LDA gives Al5PBi2Sb2 (R3m) a volume per atom of 27.5 Å^3/atom.
WC predicts that YLaMg4 (F-43m) has a volume per atom of 26.2 Å^3/atom.
LAK predicts that Mn8B3C (P422) has a calculated electronic band gap of 0.00 eV.
PET-OMat-S (machine-learned potential) gives Zn3Hg2S2Te3 (R3m) a Voigt–Reuss–Hill shear modulus of 17.16 GPa, an E_Hill of 45.51 GPa, a C11 of 67.21 GPa, a C12 of 29.71 GPa, a C13 of 28.30 GPa and a C33 of 87.29 GPa.
rev-vdW-DF2 gives Pt2ZrSe3Te3 (P3m1) an E_form of -0.58 eV per atom.
BLYP gives BeZnHgTe3 (Cc) a calculated lowest direct band-gap energy E_dir of 1.050 eV.
EAM (force field) gives Cu4Ti3 (I4/mmm) (+2% biaxial strain in the (001) plane) (remark: without LO-TO splitting) a maximum zone-center phonon frequency (no LO-TO splitting) of 271 cm-1.
LDA predicts that Sn2ZrS4Se2 (Cm) (remark: doubtful: it includes the strain energy of another functional's geometry) has an E_form of -0.78 eV per atom.